{"formula": "near-interface N dangling bond back-bonded to two Si and one Ga for Si3N4 on polar Al0.25Ga0.75N faces", "case": "1.1 Å into the amorphous Si3N4 from interface 1, the metal face, (0001), of Al0.25Ga0.75N against Si3N4", "xc": "TASK", "remark": "one site in one model; one charge is only metastable; the glass itself may hold the carrier; the same calculation in HSE06 missed its lab check", "trap energy ET − EV for the +1/0 transition, with respect to the Al0.25Ga0.75N valence band [eV]": 0.70}